crystal & case & functional & remark & ground-state Bader charge of W [e] & Bader charge on core-ionised W, counting the hole's positive charge [e] \\
\hline
adsorbate-free W (110) facet & surface W atom (bonded to H and 10 W, and to C of the adsorbate; level with the adsorbate-free surface's top heavy atom) beside reacted thiophene (split into C4H4 (on W) and S (on W)), coverage 0.88 × 10¹⁴ cm⁻² & r2SCAN on r2SCAN+rVV10 geometries & other products may be lower & 0.14 & -0.44 \\